First-principles data

Within hybrid DFT (HSE06), a native Si interstitial (Si_i) in parawollastonite (CaSiO3) is found to have a (+2/+4) defect level above the top of the valence band of 2.60 eV, a (+2/+4) defect level below the bottom of the conduction band of 4.11 eV, a (0/+2) defect level above the top of the valence band of 4.74 eV, a (0/+2) defect level below the bottom of the conduction band of 1.97 eV, a (−1/0) defect level above the top of the valence band of 5.10 eV and a (−1/0) defect level below the bottom of the conduction band of 1.61 eV.
W on Ta's site in BiTa7O19 [P-6c2] (site 2c at 1/3 2/3 0) was studied in hybrid DFT (HSE06), where its (0/+1) defect level above the top of the valence band equals 3.27 eV, its (0/+1) defect level below the bottom of the conduction band equals 1.15 eV, its (−1/0) defect level above the top of the valence band equals 3.70 eV, its (−1/0) defect level below the bottom of the conduction band equals 0.72 eV, its (−2/−1) defect level above the top of the valence band equals 4.11 eV and its (−2/−1) defect level below the bottom of the conduction band equals 0.31 eV.
A substitutional Sn impurity at the Sb site (Sn_Sb) in Ba5Sb4 [Cmce] (Wyckoff position 8f (0, 0.11, 0.61)) was studied in r2SCAN+rVV10 with HSE06 band edges (remark: further charges may be stable), where its (−1/0) defect level above the top of the valence band equals 0.10 eV and its (−1/0) defect level below the bottom of the conduction band equals 0.63 eV.
A substitutional O impurity at the F site (O_F) in La2NBr2F [Ibam] was studied in DD-RSH-CAM (remark: further charges may be stable), where its (−1/0) defect level above the top of the valence band equals 1.12 eV and its (−1/0) defect level below the bottom of the conduction band equals 3.44 eV.
An O monovacancy (V_O) in Sr4RhTaO8 [Cmmm] (4i Wyckoff site with reduced coordinates (0, 0.16, 0)) was studied in DD-RSH-CAM (remark: further charges may be stable), where its (+1/+2) defect level above the top of the valence band equals 1.74 eV, its (+1/+2) defect level below the bottom of the conduction band equals 3.42 eV, its (0/+1) defect level above the top of the valence band equals 2.63 eV and its (0/+1) defect level below the bottom of the conduction band equals 2.53 eV.
A substitutional F impurity at the Se site (F_Se) in W2SeS3 [Pm] was studied in DD-RSH-CAM, where its (0/+1) defect level above the top of the valence band equals 0.77 eV, its (0/+1) defect level below the bottom of the conduction band equals 0.79 eV, its (−1/0) defect level above the top of the valence band equals 1.40 eV and its (−1/0) defect level below the bottom of the conduction band equals 0.16 eV.
A substitutional Al impurity at the Zr site (Al_Zr) in perovskite CaZrS3 was studied in r2SCAN with HSE06 band edges, where its (−1/+3) defect level above the top of the valence band equals 0.60 eV and its (−1/+3) defect level below the bottom of the conduction band equals 1.42 eV.
A substitutional N impurity at the O site next to a substitutional S impurity at the O site (N_O–S_O) in beta-Ga2O3 was studied in PBE0 (remark: N_O–S_O(+5) may not be converged; the host may rearrange around N_O–S_O(+5)), where its (+3/+5) defect level above the top of the valence band equals 1.36 eV.